Task: estimate the GGA-PBE result for H3C–Si–O–Si(O)–CH3 dimers.
Answer: destabilisation due to strain and steric congestion 0.92 eV per dimer and IP 4.01 eV

Q: What does GGA-PBE give for the H₃CO–Si–CH₂–Si(O)–NH₂ dimer configuration (strain = +0.2%)?
A: The destabilisation due to strain and steric congestion is 1.18 eV per dimer.

Task: estimate the GGA-PBE result for the H₃C–Si–O–Si–F surface dimer under +2% strain.
Answer: destabilisation due to strain and steric congestion -0.04 eV per dimer and IP 4.82 eV

Task: estimate the GGA-PBE result for the dimerized surface with H–Si(NH)–O–Si(O)–OCH₃ bonding.
Answer: destabilisation due to strain and steric congestion 1.50 eV per dimer and IP 4.00 eV

Q: What does GGA-PBE give for NC–Si(O)–O–Si–F dimers at +1.5% strain?
A: The destabilisation due to strain and steric congestion is 0.80 eV per dimer.

Task: estimate the GGA-PBE result for the F-Si-NH-Si(O)-F dimer (ε = −1%).
Answer: destabilisation due to strain and steric congestion 0.62 eV per dimer and IP 5.42 eV

Q: What does GGA-PBE give for the H₂N–Si–CH₂–Si(NH)–OH dimer configuration (strain = +1.5%)?
A: The destabilisation due to strain and steric congestion is 1.22 eV per dimer.

Task: estimate the GGA-PBE result for the H₂N–Si–Si–CN surface dimer under −1% strain.
Answer: destabilisation due to strain and steric congestion -0.06 eV per dimer and IP 5.78 eV

Q: What does GGA-PBE give for a surface of F–Si(O)–CH₂–Si–Cl dimers subjected to a strain of +2%?
A: The destabilisation due to strain and steric congestion is 0.96 eV per dimer and the IP is 5.33 eV.

Q: What does GGA-PBE give for H3CO–Si(O)–O–Si(O)–Br dimers at +1% strain?
A: The destabilisation due to strain and steric congestion is 1.16 eV per dimer.

Q: What does GGA-PBE give for the H₃CO–Si–NH–Si–Cl dimer under +1.5% strain?
A: The destabilisation due to strain and steric congestion is 0.27 eV per dimer.

Q: What does GGA-PBE give for H3C–Si(O)–Si–Br dimers at +1.5% strain?
A: The destabilisation due to strain and steric congestion is 0.91 eV per dimer.

Q: What does GGA-PBE give for the dimer configuration with oxygen bridging F–Si on the left and Si(NH)–H on the right?
A: The destabilisation due to strain and steric congestion is 0.85 eV per dimer.

Q: What does GGA-PBE give for the Si–NH–Si(O) dimer capped with H₃C– (left) and –Br (right) at a strain of +0.5%?
A: The destabilisation due to strain and steric congestion is 1.00 eV per dimer and the IP is 4.65 eV.

Q: What does GGA-PBE give for the H₃CO–Si(O)(O)–Si–CH₃ surface dimer under +1% strain?
A: The destabilisation due to strain and steric congestion is 0.75 eV per dimer and the IP is 3.68 eV.

Q: What does GGA-PBE give for H3CO–Si(O)(O)–CH2–Si–H dimers at +1.5% strain?
A: The destabilisation due to strain and steric congestion is 0.42 eV per dimer and the IP is 3.55 eV.

Task: estimate the GGA-PBE result for a surface with F–Si(O)(O)–S–Si–OH dimers at an applied strain of +1.5%.
Answer: destabilisation due to strain and steric congestion 0.51 eV per dimer and IP 5.16 eV

Task: estimate the GGA-PBE result for the Si–CH₂–Si(NH)(O) dimer capped with H₂N– (left) and –H (right) at a strain of −1%.
Answer: destabilisation due to strain and steric congestion 1.70 eV per dimer and IP 3.53 eV

Task: estimate the GGA-PBE result for the Si–Si(O) dimer bearing HO– (left) and –SH (right) groups and subjected to −1.7% strain.
Answer: destabilisation due to strain and steric congestion 0.99 eV per dimer and IP 4.75 eV

Q: What does GGA-PBE give for the H₃C–Si–S–Si–OCH₃ dimer under +0.5% strain?
A: The destabilisation due to strain and steric congestion is 0.93 eV per dimer and the IP is 4.00 eV.

Q: What does GGA-PBE give for the −1%-strained surface with Cl-Si-O-Si(NH)-F dimer units?
A: The destabilisation due to strain and steric congestion is 0.85 eV per dimer and the IP is 5.72 eV.

Q: What does GGA-PBE give for a surface with F–Si(O)(O)–O–Si–CH₃ dimers at an applied strain of −2%?
A: The destabilisation due to strain and steric congestion is 0.67 eV per dimer and the IP is 4.99 eV.

Q: What does GGA-PBE give for the HO–Si–O–Si–NH₂ dimer under −1% strain?
A: The destabilisation due to strain and steric congestion is -0.20 eV per dimer.

Task: estimate the GGA-PBE result for HO–Si(NH)–O–Si–NH2 dimers.
Answer: destabilisation due to strain and steric congestion 0.54 eV per dimer and IP 3.90 eV